DFT results

Calculations on Ba2SiO2S2 [P2_1/m, No. 11] with MS-PBEl yield an orientationally averaged effective hole mass (harmonic average) of 1.338 m0. With EV93, we obtain for an isolated sheet of MgTeMoO6 [P2_12_12, No. 18] (1 monolayer) an orientationally averaged effective hole mass (harmonic average) of 2.737 m0. Calculations on a sheet of InSbS3 [C2/m] (1 layer) with LDA yield an orientationally averaged effective hole mass (harmonic average) of 0.764 m0. With PBEsol, we obtain for K3Na3Cd3Sn2PbS12 [C2] (remark: doubtful: it relaxed to a cell whose proportions differ from the given one's by over 8%) an orientationally averaged effective hole mass (harmonic average) of 0.847 m0, a median energy of optical excitations of 5.314 eV and a ΔE_mix vs. I-4 KNaCdSnS4 and I-4 KNaCdPbS4 of 0.147 meV/atom. Calculations on AgLiK2Rb2As2 [P-1, No. 2] with HLE16 (remark: doubtful) yield an orientationally averaged effective hole mass (harmonic average) of 6.679 m0. Calculations on ordered Sn0.4Ge0.6Se0.4Te0.6 [R3m, No. 160] with PBEsol (remark: doubtful: the gap is so narrow that the bands may be inverted) yield an orientationally averaged effective hole mass (harmonic average) of 0.151 m0. Calculations on LaY3HfZr3O14 [R-3m] with PBEsol yield an orientationally averaged effective hole mass (harmonic average) of 0.807 m0 and a ΔE_mix vs. R-3m LaY3Hf4O14 and R-3m LaY3Zr4O14 of -0.258 meV/atom. With r2SCAN, we obtain for CdScCsBr6 [P312, No. 149] (remark: doubtful) an orientationally averaged effective hole mass (harmonic average) of 3.809 m0. Calculations on an isolated sheet of LaH2Cl [R-3m, No. 166] (2 monolayers) with r2SCAN+D3(BJ) yield an orientationally averaged effective hole mass (harmonic average) of 0.346 m0. Calculations on an isolated sheet of ordered HfS1.2Se0.8 [C2/m, No. 12] (1 monolayer) with rVV10 yield an orientationally averaged effective hole mass (harmonic average) of 0.221 m0. Calculations on Al2GeS [I-42d, No. 122] with PBEsol yield an orientationally averaged effective hole mass (harmonic average) of 0.534 m0, a Hill-averaged shear modulus GH of 32.26 GPa, a Hill-averaged Young's modulus of 83.25 GPa, a c11 of 91.22 GPa and a c12 of 55.75 GPa. Calculations on BiAg2Ca4SbS8 [C2/m, No. 12] with LDA yield an orientationally averaged effective hole mass (harmonic average) of 0.511 m0. Calculations on a sheet of Sn4SSe7 [Cm] (2 layers) with r2SCAN+D3(BJ) yield an orientationally averaged effective hole mass (harmonic average) of 0.350 m0. With HISS, we obtain for InCdAgS3 [Cm, No. 8] (remark: doubtful) an orientationally averaged effective hole mass (harmonic average) of 0.511 m0. Calculations on AgLa2As2S [C2/m, No. 12] with r2SCAN yield an orientationally averaged effective hole mass (harmonic average) of 0.514 m0. With r2SCAN, we obtain for ZnMg3Hg2SSe5 [Cm, No. 8] an orientationally averaged effective hole mass (harmonic average) of 0.416 m0 and a ΔE_mix vs. Cm Hg2Zn4SSe5 and Cm Hg2Mg4SSe5 of 4.098 meV/atom. Calculations on CaMg2PBi [P3m1] with AM05 yield an orientationally averaged effective hole mass (harmonic average) of 0.195 m0. With HSE06+D3, we obtain for GaCl [C2/m, No. 12] (remark: doubtful) an orientationally averaged effective hole mass (harmonic average) of 0.214 m0. With HISS, we obtain for an isolated sheet of CuC4N2H4Cl2 [C2/m, No. 12] (1 monolayer) an orientationally averaged effective hole mass (harmonic average) of 1.049 m0 and a largest single-site spin moment (m_max) of 0.724 μ_B. Calculations on AlGa2P2Sb [Imm2, No. 44] with LDA (remark: doubtful) yield an orientationally averaged effective hole mass (harmonic average) of 0.167 m0. Calculations on an isolated sheet of GaAuBrI3 [P1, No. 1] (2 monolayers) with rev-vdW-DF2 yield an orientationally averaged effective hole mass (harmonic average) of 0.943 m0. With r2SCAN, we obtain for HgRbBr3 [C2/m, No. 12] an orientationally averaged effective hole mass (harmonic average) of 1.111 m0. Calculations on Zn3TeS2 [Cmc2_1, No. 36] with r2SCAN yield an orientationally averaged effective hole mass (harmonic average) of 0.395 m0 and a ΔE_mix vs. P63mc ZnTe and P63mc ZnS of 33.16 meV/atom. Calculations on Sn2MnTiSr6O14 [Amm2, No. 38] with HSE06 yield an orientationally averaged effective hole mass (harmonic average) of 1.438 m0 and a largest single-site spin moment (m_max) of 2.746 μ_B.